DFT results

compound; system; method; remark; result
a free-standing (111) film of 5 cation layers cut from polar orthorhombic (Pca21) HfO2; polar axis c, with 1 × (NH2⁻ added on the positive face and H⁺ added on the negative face) per 45 Å² cell; r2SCAN+rVV10; not checked against measurements; "change from the bulk in the spacing between cation layers 1 and 2 (counted from the polarization's positive face) 0.6 %; change from the bulk in the spacing between cation layers 2 and 3 (counted from the polarization's positive face) -0.2 %; change from the bulk in the spacing between cation layers 3 and 4 (counted from the polarization's positive face) 0.1 %; change from the bulk in the spacing between cation layers 4 and 5 (counted from the polarization's positive face) -0.4 %"
free-standing ZrO2 slab (parent phase: tetragonal P42/nmc, orientation: (001), cation layers: 6); indexed using lattice parameters 3.6, 3.6 and 5.2 Å, applied biaxial strain of -1.5%, nothing adsorbed; r2SCAN+rVV10; this method missed its lab check; "change from the bulk in the spacing between cation layers 1 and 2 (counted from the surface, mean of both faces) 1.9 %; change from the bulk in the spacing between cation layers 2 and 3 (counted from the surface, mean of both faces) 0.9 %; change from the bulk in the spacing between cation layers 3 and 4 (counted from the surface, mean of both faces) 0.6 %"
a free-standing (011) film of 8 cation layers cut from polar orthorhombic (Pca21) Hf0.5Zr0.5O2; polar axis c, Hf and Zr in alternate planes, with 3 H2O taken up on each face per 37 Å² cell; r2SCAN+rVV10; not checked against measurements; "change from the bulk in the spacing between cation layers 1 and 2 (counted from the polarization's positive face) -8.0 %; change from the bulk in the spacing between cation layers 2 and 3 (counted from the polarization's positive face) 3.2 %; change from the bulk in the spacing between cation layers 3 and 4 (counted from the polarization's positive face) 0.5 %; change from the bulk in the spacing between cation layers 4 and 5 (counted from the polarization's positive face) 1.5 %; change from the bulk in the spacing between cation layers 5 and 6 (counted from the polarization's positive face) 0.1 %; change from the bulk in the spacing between cation layers 6 and 7 (counted from the polarization's positive face) -1.1 %"